First-principles data

NF$_{3}$ in P2$_{1}$3, #198 was studied in the Bethe-Salpeter equation for an X-ray absorption spectrum (on r²SCAN's bands), where its BSE-calculated cross-section σ at the first peak of the nitrogen K-edge NEXAFS spectrum equals 24.64 Mb.
Ga$_{3}$N$_{2}$O$_{2}$F$_{11}$ in P-1, #2 was studied in the Bethe-Salpeter equation for an X-ray absorption spectrum (on r²SCAN's bands), where its BSE-calculated cross-section σ at the first peak of the nitrogen K-edge NEXAFS spectrum equals 17.19 Mb.
SiN$_{2}$S$_{3}$O$_{14}$ in P321, #150 was studied in the Bethe-Salpeter equation for an X-ray absorption spectrum (on r²SCAN's bands), where its BSE-calculated cross-section σ at the first peak of the nitrogen K-edge NEXAFS spectrum equals 17.05 Mb.